Computed values

According to DFT-r2SCAN, NiAs-type PtSn has a G of 49 GPa and a Young modulus of 133 GPa.
At the DFT-HSE06 level, Ca$_5$Cd$_3$O$_8$ (R-3m, #166) shows a calculated band-gap energy of 3.8 eV.